First-principles data

crystal, space group, system, theory, remark, result, observed
Mg4Te3Se, P63mc, -, PBEsol+D3, doubtful: it includes the strain energy of another functional's geometry, formation energy -0.90 eV per atom, -
rhombohedral Ti3C, No. 167, -, HSE06, without LO-TO splitting, highest Γ-point phonon frequency 637 cm⁻¹, -
hexagonal YNi3Ag2, No. 191, -, PBEsol, -, formation energy -0.10 eV per atom, -
hexagonal InPd, No. 194, -, HSE03, -, mean atomic volume 20.4 A^3/atom, -
tetragonal Pt5AlP, No. 123, -, PBEsol, -, mean atomic volume 14.8 A^3/atom, -
orthorhombic Ta2TiMo9, No. 71, -, LDA (VWN), doubtful: it includes the strain energy of another functional's geometry, alloy formation enthalpy from the Fm-3m parent compounds TaMo3 and TiMo3 -3.106 meV/atom, -
monoclinic HfZrPtTeS5, No. 8, -, HSE06, doubtful, theoretical band-gap energy 0.21 eV, -
rhombohedral MgIn2SiO6, No. 148, -, PBEsol, -, conduction-band effective mass 0.29 mₑ, -
orthorhombic NiRhAl3, No. 63, -, r²SCAN, -, formation energy -0.72 eV per atom, -
TiSiO4, F-43m, +1.5% biaxial strain in the (001) plane, WC, -, mean atomic volume 20.9 A^3/atom, -
orthorhombic Al4N3Sb, No. 25, -, r²SCAN, -, crystal density 4.204 g/cc; ⟨dNN⟩ 2.012 Å; lattice parameter a 3.173 Å; unit-cell edge length b 7.201 Å; unit cell dimension c 4.697 Å; avg. NN distance at the Sb site (4 neighbors) 2.641 Å, -
Nb2Mo4RhPt, Pmmm, -, PET-OMat-S (machine-learned potential), -, lowest zone-centre optic mode frequency (negative when imaginary) 84.56 cm⁻¹, -
monoclinic Bi2Si2O7, No. 12, at 12 GPa, r²SCAN, -, longest O–X distance (X = first-shell neighbor) 1.655 Å; volumetric change -13.91 %, -
hexagonal Ti6CSb2, No. 189, -, PBEsol, -, density of states within about 0.2 eV of the Fermi energy 0.942 states/eV per atom; GH 76.32 GPa; Young's modulus (Voigt–Reuss–Hill average) 194.5 GPa; elastic stiffness constant C11 240.4 GPa; elastic stiffness constant C12 92.25 GPa; elastic stiffness constant C13 106.3 GPa, -
Mg3In2Se6, R3, -, PBEsol, -, direction-averaged hole mass mh (harmonic mean) 0.489 mₑ, -
Ti2HfMoC4, P2/m, -, PET-MAD-S 1.6 (machine-learned potential), -, GH 159.7 GPa; Young's modulus (Voigt–Reuss–Hill average) 396.8 GPa; ν (Hill average) 0.242; longitudinal wave velocity of the polycrystalline aggregate 7.614 km/s; vt (polycrystal) 4.441 km/s; Debye temperature derived from elastic moduli 665.1 K, -
Nb3Mo3IrAl, R3, -, MACE-MPA-0 (machine-learned potential), -, K0 184 GPa, -
trigonal Hg2Zn4SeTe5, No. 156, -, PBEsol, without LO-TO splitting, highest Γ-point phonon frequency 217 cm⁻¹, -
orthorhombic ZrAg5, No. 65, -, r2SCAN+rVV10, -, mean atomic volume 17.9 A^3/atom, -
monoclinic aluminum telluride, No. 8, -, PBEsol, -, mean atomic volume 31.2 A^3/atom, -
tetragonal YNi2GeSb, No. 107, -, LDA, -, lowest zone-centre optic mode frequency (negative when imaginary) 35.73 cm⁻¹, -
orthorhombic Ti3VC3N, No. 38, -, HSE06, -, theoretical band-gap energy 0.00 eV, -
RuPtAgAl, F-43m, -, HSE06, -, mean atomic volume 14.7 A^3/atom, -
orthorhombic Ni5Sb, No. 65, -, HSE06, -, mean atomic volume 11.8 A^3/atom, -
rhombohedral Li2AgBiCl6, No. 146, -, DD-RSH-CAM+SOC, -, theoretical band-gap energy 4.73 eV, -
cubic LiScNiSi, No. 216, -, DD-RSH-CAM, -, theoretical direct band gap 1.110 eV, -
trigonal Al6P4AsSb, No. 156, -, PBEsol, -, formation energy -0.43 eV per atom, -
monoclinic strontium pyroniobate, No. 12, -, r²SCAN, -, "crystal density 4.003 g/cc; ⟨dNN⟩ 1.963 Å; lattice parameter a 6.990 Å; unit-cell edge length b 10.26 Å; unit cell dimension c 5.599 Å; ∠(a, c) of the conventional cell 102.1 degrees", Sr2Nb2O7 (Cmc21): density = 5.1 g/cm³ (X-ray density)
trigonal Hf6N2O, No. 162, -, TM, -, mean atomic volume 15.1 A^3/atom, -
tetragonal ordered PbS0.4Se0.6, No. 139, +1.5% biaxial strain in the (001) plane, HSE06, -, out-of-plane strain ε⊥ for the (001) orientation -0.344 %, -
orthorhombic SrAg2GaIn, No. 44, -, HSE06, -, mean atomic volume 24.2 A^3/atom, -
cubic ZrIr7, No. 225, -, OFR2, -, formation energy -0.36 eV per atom, -